Within r²SCAN molecular dynamics, one impact of a neutral 6.8 eV Xe atom on clean Pt(111) (incident at 30° from the normal, on a line that passes 0.97 Å from Pt at the top and 1.60 Å from Pt at the top, slab at 0 K, depths below the host's highest atom, negative above it) (remark: one trajectory, not a mean) is found to have a ΔE_pot at 357.1 fs of 1.45 eV.

One impact of a neutral 15 eV Ar atom on clean W(110) (incident along the normal, aimed at a point 0.1 Å from the highest W atom, on a line that passes 0.10 Å from W at the top and 1.48 Å from W 2.1 Å below the top, slab at 0 K, depths below the host's highest atom, negative above it) was studied in r²SCAN molecular dynamics (remark: one trajectory, not a mean), where its ΔE_pot at 1.3 fs equals -0.03 eV, its ΔE_pot at 8.9 fs equals -0.03 eV, its ΔE_pot at 16.6 fs equals 0.08 eV, its ΔE_pot at 24.3 fs equals 0.88 eV, its ΔE_pot at 34.8 fs equals 12.02 eV and its ΔE_pot at 36.4 fs equals 13.02 eV.

Within r²SCAN molecular dynamics, one impact of a neutral 5 eV Ar atom on graphite(0001) (incident at 60° from the normal, on a line that passes 1.80 Å from C at the top and 0.95 Å from C at the top, slab at 0 K, depths below the host's highest atom, negative above it) (remark: the total energy wasn't well conserved; one trajectory, not a mean) is found to have a ΔE_pot at 1.3 fs of -0.03 eV, a ΔE_pot at 15.6 fs of 0.00 eV, a ΔE_pot at 28.6 fs of 0.16 eV, a ΔE_pot at 41.6 fs of 0.52 eV, a ΔE_pot at 54.6 fs of 0.85 eV and a ΔE_pot at 57.2 fs of 0.89 eV.

Within r²SCAN molecular dynamics, one impact of a neutral 5 eV Cl atom on Si(100)-(2×1), with one Cl on each dimer atom (incident along the normal, aimed at a point 0.1 Å from the highest Si atom, on a line that passes 0.75 Å from Cl 1.9 Å above the top and 0.10 Å from Si at the top, slab at 0 K, depths below the host's highest atom, negative above it) (remark: one trajectory, not a mean) is found to have a ΔE_pot at 1.3 fs of -0.22 eV, a ΔE_pot at 13.1 fs of -0.25 eV, a ΔE_pot at 24.9 fs of -0.09 eV, a ΔE_pot at 37.4 fs of 1.35 eV, a ΔE_pot at 44.2 fs of 2.29 eV and a ΔE_pot at 60 fs of 0.58 eV.

Within r²SCAN molecular dynamics, one impact of a neutral 25 eV Ar atom on bare monoclinic HfO2(-111) (incident along the normal, on a line that passes 0.80 Å from O 1.2 Å below the top and 1.59 Å from Hf 1.2 Å below the top, slab at 0 K, depths below the host's highest atom, negative above it) (remark: one trajectory, not a mean) is found to have a ΔE_pot at 36.4 fs of 13.14 eV, a ΔE_pot at 52.4 fs of 14.97 eV, a ΔE_pot at 101 fs of 14.23 eV, a ΔE_pot at 131 fs of 13.71 eV, a ΔE_pot at 146 fs of 11.65 eV and a ΔE_pot at 176 fs of 10.58 eV.

Within r²SCAN molecular dynamics, the recoil ejection of Cl from the surface of chlorine-terminated Si0.5Ge0.5 (100) in the 2×1 reconstruction with singly capped dimer atoms (kick along the outward normal to the Cl atom, which has 1 Cl-Ge bond to the surface and is outermost, 1.22 nm² cell at 0 K, one trajectory after a recoil of 4.012 eV) is found to have a ΔE_pot at 13.2 fs of 0.99 eV, a ΔE_pot at 25.19 fs of 1.87 eV, a ΔE_pot at 43.29 fs of 2.66 eV, a ΔE_pot at 66.33 fs of 3.14 eV and a ΔE_pot at 94.15 fs of 3.40 eV.